Calculated properties

Crystal; Space group; Case; experiment; Theory; Remark; Result
Sc₅Si₂Te₂; -; (001) surface slab, about 11 Å thick (on the ordered crystal's own axes), with Y for the outermost Sc; -; HSE; -; theoretical band gap E_g 0.00 eV
CaBi₂F₈; No. 139; -; -; r²SCAN; -; average volume per atom 15.7 Å^3/atom
Ta8Al; C2/m; -; -; PET-MAD-S 1.6 (machine-learned potential); -; average volume per atom 17.8 Å^3/atom
Cd4Hg2Se5Te; P3m1; Al substituting for Hg (site 2 of 2), 1 in 6; -; r²SCAN; -; theoretical energy of the lowest unoccupied state relative to the highest occupied state 0.000 eV
TiCu2; Cmcm; -; -; r2SCAN+D3(BJ)-ATM; -; D(E) averaged from about 0.4 eV below to about 0.4 eV above E_F 0.535 states/eV per atom
FeMnCo2Ni8; P-31m; -; -; GGA-PBEsol; -; bulk modulus B_0 215 GPa
V₂W; No. 164; (101̄0)-oriented surface, 11.0 Å film; -; GGA-PBEsol; -; surface energy 3.20 J m-2
ordered In₀.₂₅Al₀.₇₅P; No. 25; -; -; PET-OMat-S (machine-learned potential); -; "Hill-averaged shear modulus G_H 42.58 GPa; Young's modulus E in the Hill approximation 107.6 GPa; Hill-averaged Poisson ratio 0.264; Vickers hardness H_V from an empirical formula 6.429 GPa; polycrystalline longitudinal sound velocity 6.649 km s⁻¹; v_t (polycrystal) 3.766 km s⁻¹"
Ag₅Al₄; No. 139; neutral missing silver atom (VAg) (next to 6 Ag and 6 Al), 27-atom cell, Al-rich; -; r2SCAN+D3(BJ); -; formation enthalpy 0.67 eV
ordered Ba₀.₅Sr₀.₅PdZn; No. 164; indium replacing zinc (InZn), 1 in 8; -; HSE; -; D(E) averaged from about 0.4 eV below to about 0.4 eV above E_F 0.344 states/eV per atom
Mg5InY8Ga2; I4mm; far pair; -; TM; -; D(E) averaged from about 0.4 eV below to about 0.4 eV above E_F 0.794 states/eV per atom
CaPt3B; P-6m2; neutral Ca-on-Pt antisite, 30-atom cell, from the pure elements; -; HSE; doubtful: it includes the strain energy of another functional's geometry; formation enthalpy 2.47 eV
Sb10Se3; R-3m; -; -; DFT-LDA; -; D(E) averaged from about 0.4 eV below to about 0.4 eV above E_F 0.160 states/eV per atom
ordered CdSiP₁.₅As₀.₅; No. 5; tin replacing silicon (SnSi), 25% Sn; -; r2SCAN+D3(BJ)-ATM; -; "theoretical largest energy gap near the Fermi level 1.496 eV; theoretical energy of the lowest unoccupied state relative to the highest occupied state 1.496 eV"
Ti₃CrN₄; No. 166; -; -; PET-OMat-S (machine-learned potential); -; bulk modulus B_0 250 GPa
ZrCoSi₃; No. 65; (100)-oriented surface, 5.7 Å film; -; r²SCAN; -; surface energy 1.98 J m-2
RhNiCu₂; No. 12; -; -; SevenNet-l3i5 (machine-learned potential); -; lowest q = 0 optical phonon frequency ν_opt (minus sign if imaginary) 99.58 cm^-1
USbTe; No. 129; neutral missing uranium atom (VU), 24-atom cell; -; optPBE-vdW; doubtful; net spin magnetization integrated over the cell 15.35 μ_B
GaB₂P₃; No. 44; (100)-oriented surface, 10.1 Å film; -; HSE; -; ionization energy 5.87 eV
TlSbP₂S₆; No. 4; indium replacing thallium (InTl), 1 in 4; -; AM05; doubtful: it includes the strain energy of another functional's geometry; ΔE_sub 0.44 eV
LaPtGe₃; No. 107; hafnium replacing lanthanum (HfLa), 1 in 5; -; GGA-PBEsol; -; ΔE_sub 3.35 eV
CsH4AlO2F4; C2/c; neutral F vacancy (site 1 of 2), 24-atom cell; -; optPBE-vdW; doubtful: a label or description may not fit the structure that was computed; "theoretical largest energy gap near the Fermi level 4.835 eV; theoretical energy of the lowest unoccupied state relative to the highest occupied state 0.321 eV"
SnPt₂S₂Se₄; No. 8; neutral missing selenium atom (VSe) (site 2 of 4), 36-atom cell; -; HSEsol; -; "theoretical largest energy gap near the Fermi level 0.525 eV; theoretical energy of the lowest unoccupied state relative to the highest occupied state 0.525 eV"
Ta₂O₅ (tantalum(V) oxide); No. 65; hydrogen replacing oxygen (HO) (site 3 of 3), 5% H; undoped Ta2O5 (phase not stated): band gap = 3.85 eV (crystalline); HSE; doubtful: the cell isn't fully relaxed; "theoretical largest energy gap near the Fermi level 3.698 eV; theoretical energy of the lowest unoccupied state relative to the highest occupied state 0.000 eV"